DFT results

α-titanium(II) oxide in C2/m; DFT-LDA; formation enthalpy -2.97 eV atom⁻¹; vs lab value: formation enthalpy = -542.7 kJ/mol, or -2.812 eV/atom (monoclinic, 298 K)
Cu6Hg3As4S12 in R3; SevenNet-l3i5+D3(BJ) (machine-learned potential); formation enthalpy -0.25 eV atom⁻¹
WMo$_3$Se$_6$Te$_2$ in Pm; PBE+D3(BJ); formation enthalpy -0.52 eV atom⁻¹
iron monoboride in Cmcm; r2SCAN meta-GGA (remark: doubtful: it includes the strain energy of another functional's geometry); formation enthalpy -0.26 eV atom⁻¹; vs lab value: FeB (Pnma): formation enthalpy = -17 kcal/mol (298 K)
WMoS$_2$Te$_2$ in Cm, 2D slab, 1L; PET-OMAD-S+D3(BJ) (machine-learned potential); formation enthalpy -0.40 eV atom⁻¹
cubic dititanium carbide; SevenNet-0 (machine-learned potential); formation enthalpy -0.72 eV atom⁻¹
Ag$_2$CuSn in Pmn2$_1$; DFT (PBE) (remark: doubtful: it includes the strain energy of another functional's geometry); formation enthalpy 0.05 eV atom⁻¹
GeSi$_3$ in R3m; PET-OMat-S (machine-learned potential); formation enthalpy 0.02 eV atom⁻¹
NbWS$_2$Se$_2$ in Cm; PBE+D3(BJ); formation enthalpy -0.87 eV atom⁻¹
Hg$_4$TeSO$_8$ in P2; r2SCAN meta-GGA (remark: doubtful: it includes the strain energy of another functional's geometry); formation enthalpy -0.85 eV atom⁻¹
W$_3$Pd$_3$SiGe$_2$ in P$\bar{6}$; DFT-LDA; formation enthalpy -0.07 eV atom⁻¹
Cr2In in I4/mmm; r2SCAN meta-GGA; formation enthalpy 0.44 eV atom⁻¹
BiSbSeTe$_2$ in R3m; PBE+D3(BJ); formation enthalpy -0.22 eV atom⁻¹
CaSn$_3$Ta$_4$O$_{14}$ in R$\bar{3}$m; SCAN (remark: doubtful: it includes the strain energy of another functional's geometry); formation enthalpy -2.62 eV atom⁻¹
ZrTiN$_2$I$_2$ in Pmm2; PBE+D3(BJ); formation enthalpy -1.45 eV atom⁻¹
Be5ZnO6 in P31m; MACE-MPA-0 (machine-learned potential); formation enthalpy -2.62 eV atom⁻¹